Calculated properties

## La3CoGa2 [C2/c]
DFT (r2SCAN) results
Ga 4s orbital occupancy per atom: 1.1
Ga 4s-band center vs. EF (occupied states): -6.25 eV
Ga 4p orbital occupancy per atom: 2.2
Ga 4p-band center vs. EF (occupied states): -1.73 eV

## La₇AgMn₈O₂₃ [Pm]
r2SCAN+U results
Ag 4d orbital occupancy per atom: 9.9
Ag 4d-band center vs. EF (occupied states): -3.13 eV
La 5d orbital occupancy per atom: 1.2
La 5d-band center vs. EF (occupied states): -4.34 eV
La 4f orbital occupancy per atom: 0.2
La 4f-band center vs. EF (occupied states): -3.39 eV

## CsV₄S₈ [C2]
DFT (r2SCAN) results
Cs 5p orbital occupancy per atom: 6.0
centre of gravity of the occupied Cs 5p states with respect to the top of the valence band: -8.53 eV
V 3d orbital occupancy per atom: 3.7
centre of gravity of the occupied V 3d states with respect to the top of the valence band: -2.50 eV
S 3p orbital occupancy per atom: 4.6
centre of gravity of the occupied S 3p states with respect to the top of the valence band: -3.11 eV

## cryolite-type sodium hexafluoronickelate(III)
r2SCAN+U results
Ni 3d orbital occupancy per atom: 7.9
centre of gravity of the occupied Ni 3d states with respect to the top of the valence band: -3.22 eV
F 2p orbital occupancy per atom: 5.7
centre of gravity of the occupied F 2p states with respect to the top of the valence band: -2.53 eV

## Hg₃PaS₂Cl₆ [C2/m]
r2SCAN+rVV10 results
Pa 5f orbital occupancy per atom: 1.8
Pa 5f-band center vs. EF (occupied states): -1.72 eV

## YbAl₂Si₂O₈ [P-3c1]
DFT (r2SCAN) results
Yb 4f orbital occupancy per atom: 14

## β-Mo₈O₂₃
r2SCAN+U results
Mo 4d orbital occupancy per atom: 3.3
centre of gravity of the occupied Mo 4d states with respect to the top of the valence band: -5.78 eV
O 2p orbital occupancy per atom: 4.7
centre of gravity of the occupied O 2p states with respect to the top of the valence band: -4.32 eV

## NiPd₃Ga [C2/m]
DFT (r2SCAN) results
Ni 3d orbital occupancy per atom: 8.7
Ni 3d-band center vs. EF (occupied states): -2.14 eV
Pd 4d orbital occupancy per atom: 9.3
Pd 4d-band center vs. EF (occupied states): -3.09 eV
Ga 4s orbital occupancy per atom: 1.1
Ga 4s-band center vs. EF (occupied states): -7.40 eV

## CeZnSi [P-6m2]
DFT (r2SCAN) results
Si 3p orbital occupancy per atom: 3.4
Si 3p-band center vs. EF (occupied states): -2.36 eV

## La₅V₃O₇S₆ [Pmmn]
DFT (r2SCAN) results
O 2p orbital occupancy per atom: 4.7
O 2p-band center vs. EF (occupied states): -4.38 eV
S 3p orbital occupancy per atom: 4.7
S 3p-band center vs. EF (occupied states): -3.25 eV

## Na2LaNpS4 [P2/m]
DFT (r2SCAN) results
La 5d orbital occupancy per atom: 1.8
La 4f orbital occupancy per atom: 0.2
centre of gravity of the occupied La 4f states with respect to the top of the valence band: -2.61 eV
Np 6d orbital occupancy per atom: 1.9
Np 5f orbital occupancy per atom: 4.2
centre of gravity of the occupied Np 5f states with respect to the top of the valence band: -0.72 eV

## Cu₃AsO₆ [C2/c]
DFT (r2SCAN) results
Cu 3d orbital occupancy per atom: 9.1
centre of gravity of the occupied Cu 3d states with respect to the top of the valence band: -2.70 eV
As 4s orbital occupancy per atom: 0.6
centre of gravity of the occupied As 4s states with respect to the top of the valence band: -10.23 eV
As 4p orbital occupancy per atom: 1.1
centre of gravity of the occupied As 4p states with respect to the top of the valence band: -6.51 eV

## Np(HPO3)2 [P-3m1]
r2SCAN+rVV10 results
Np 6d orbital occupancy per atom: 1.4
centre of gravity of the occupied Np 6d states with respect to the top of the valence band: -5.12 eV
Np 5f orbital occupancy per atom: 3.7
centre of gravity of the occupied Np 5f states with respect to the top of the valence band: -1.00 eV
H 1s orbital occupancy per atom: 1.0
centre of gravity of the occupied H 1s states with respect to the top of the valence band: -5.25 eV

## CsFePuS₃ [P2₁/m]
r2SCAN+rVV10 results
Cs 5p orbital occupancy per atom: 6.0
Cs 5p-band center vs. EF (occupied states): -9.12 eV
Fe 3d orbital occupancy per atom: 6.4
Fe 3d-band center vs. EF (occupied states): -3.53 eV
Pu 6d orbital occupancy per atom: 2.1
Pu 5f orbital occupancy per atom: 5.3

## ordered Ba₃AuI₁.₅Br₀.₅ [C2/m]
r2SCAN+rVV10 results
Br 4p orbital occupancy per atom: 5.8
centre of gravity of the occupied Br 4p states with respect to the top of the valence band: -5.78 eV

## MoNiAsO [Pmmn]
DFT (r2SCAN) results
As 4p orbital occupancy per atom: 3.5
As 4p-band center vs. EF (occupied states): -4.86 eV
O 2p orbital occupancy per atom: 4.7
O 2p-band center vs. EF (occupied states): -5.91 eV

## KO₂ (potassium superoxide) [Immm]
DFT (r2SCAN) results
K 3p orbital occupancy per atom: 6.0
centre of gravity of the occupied K 3p states with respect to the top of the valence band: -13.47 eV
O 2p orbital occupancy per atom: 4.2
centre of gravity of the occupied O 2p states with respect to the top of the valence band: -4.75 eV

## URuSi [Pnma]
DFT (r2SCAN) results
Si 3p orbital occupancy per atom: 2.5
Si 3p-band center vs. EF (occupied states): -3.45 eV

## Ca₃PuN₄ [C2/m]
DFT (r2SCAN) results
Pu 6d orbital occupancy per atom: 2.0
centre of gravity of the occupied Pu 6d states with respect to the top of the valence band: -3.17 eV
Pu 5f orbital occupancy per atom: 5.1
centre of gravity of the occupied Pu 5f states with respect to the top of the valence band: -1.70 eV
N 2p orbital occupancy per atom: 4.2
centre of gravity of the occupied N 2p states with respect to the top of the valence band: -2.37 eV

## Ag₃MnBr₂Cl₆ [P-1]
r2SCAN+U+rVV10 results
Ag 4d orbital occupancy per atom: 9.7
Ag 4d-band center vs. EF (occupied states): -3.10 eV
Mn 3d orbital occupancy per atom: 5.1
Mn 3d-band center vs. EF (occupied states): -4.31 eV
Br 4p orbital occupancy per atom: 5.4
Br 4p-band center vs. EF (occupied states): -2.30 eV

## LaCeAg₂Sb₄ [P4mm]
r2SCAN+rVV10 results
Ce 4f orbital occupancy per atom: 1.2
Ce 4f-band center vs. EF (occupied states): -0.35 eV
Ag 4d orbital occupancy per atom: 9.8
Ag 4d-band center vs. EF (occupied states): -4.83 eV
Sb 5s orbital occupancy per atom: 1.6
Sb 5s-band center vs. EF (occupied states): -9.16 eV

## MoS₂Cl₃ [P2₁/c]
r2SCAN+U+rVV10 results
Mo 4d orbital occupancy per atom: 4.7
S 3p orbital occupancy per atom: 3.9
Cl 3p orbital occupancy per atom: 5.4
centre of gravity of the occupied Cl 3p states with respect to the top of the valence band: -2.06 eV

## Na₄CeIn₃S₈ [R-3m]
DFT (r2SCAN) results
Ce 4f orbital occupancy per atom: 1.3
Ce 4f-band center vs. EF (occupied states): -0.36 eV

## V3PtC [R-3m]
DFT (r2SCAN) results
V 3d orbital occupancy per atom: 3.8
V 3d-band center vs. EF (occupied states): -2.28 eV
Pt 5d orbital occupancy per atom: 8.9
Pt 5d-band center vs. EF (occupied states): -3.75 eV
C 2p orbital occupancy per atom: 3.4
C 2p-band center vs. EF (occupied states): -4.49 eV